Calculated properties

With GGA-PBEsol, we obtain for neutral interstitial O (Oᵢ) in hexagonal sodium mercury antimonide (Na₆HgSb) (space group P-6m2) (supercell of 24 atoms) a density of states N(E) averaged over approximately EF ± 0.4 eV of 0.332 states/eV per atom.

Calculations on a neutral missing O atom (V_O) (next to 1 Ge and 2 Sn) in monoclinic Sn₂GeSiO₈ (space group C2/m) (supercell of 36 atoms) with HSE06@PBE yield a calculated max. energy gap near EF of 2.972 eV and a calculated gap between the highest occupied and lowest unoccupied levels of 2.972 eV.

Calculations on the (100) surface plane of tetragonal platinum palladium silicide (PtPdSi) (space group I-4m2) (8.1 Å slab) with r²SCAN yield a vacuum work function of 5.0 eV.

With GGA-PBEsol, we obtain for monoclinic Al₃Ga₂P₂As₃ (space group Cm) a bulk modulus K of 77 GPa.

Calculations on a neutral In antisite on the As site (In_As) in cubic indium monoarsenide (space group F-43m) (supercell of 32 atoms) with r²SCAN (remark: doubtful: the moment doesn't fit the electron count, so bands are partly filled on this k-mesh) yield a net spin magnetic moment per cell of 0.963 μ_B and a largest on-site spin moment of 0.142 μ_B.

Calculations on the rhombohedral CdPbSeTe(11-20) surface (space group R3m) (4.3 Å slab) with rev-vdW-DF2 yield an electron affinity (EA) of 3.5 eV.

With r²SCAN, we obtain for cubic potassium sodium nickel fluoride (KNaNiF₆) (space group F-43m) (remark: doubtful) a harmonic mean of the directional hole effective masses of 6.140 m_0.

Calculations on the hcp iridium(11-20) surface (6.9 Å slab) with LDA yield a vacuum work function of 5.3 eV. Experimentally, Ir (fcc (A1), Fm-3m) has a work function of 5.4 eV.